First-principles data

Q: What does r2SCAN+rVV10 give for Ca3Sb2 [P-3m1] (at 300 K)?
A: The phonon thermal conductivity along the a axis is 1.9 W/m·K, the b-axis lattice thermal conductivity is 1.9 W/m·K and the lattice thermal conductivity along [001] is 2.5 W/m·K.